DFT results

| formula | system | method | result |
|---|---|---|---|
| zinc cluster (n = 5) on a monolayer WSe<sub>2</sub> support | lowest heaped or upright form | r²SCAN+rVV10 | shortest Zn-Zn distance within the cluster 2.55 Å; shortest distance to a surface Se atom 3.14 Å; net Bader charge on the cluster 0.20 e; net Hirshfeld spin moment on the cluster 0.0 μB; adhesion energy against the free cluster frozen in this shape (positive if bound) 0.80 eV |
| 4-atom Zn nucleus on a W(110) substrate | lowest flat-lying form | r²SCAN+rVV10 | shortest Zn-Zn distance within the cluster 2.68 Å; shortest distance to a surface W atom 2.58 Å; net Bader charge on the cluster -0.37 e; net Hirshfeld spin moment on the cluster 0.0 μB; adhesion energy against the free cluster frozen in this shape (positive if bound) 8.28 eV |